Calculated properties

D019 Fe3Ga [P6_3/mmc, #194], uniaxially strained by +2% along [0001] by PBEsol => lattice constant a 5.074 angstrom, unit-cell parameter c 4.195 angstrom, density 8.424 g/cm3, mean NN distance 2.462 angstrom, min. Fe–1NN distance 2.437 angstrom, maximum first-shell Fe–neighbour separation r_max 2.638 angstrom
TiMo2SSe5 [P3m1, #156] by r2SCAN+rVV10 => density 5.992 g/cm3, mean NN distance 2.516 angstrom, lattice constant a 3.389 angstrom, unit-cell parameter c 18.57 angstrom, Mo-site bond length averaged over the 6 nearest neighbours 2.526 angstrom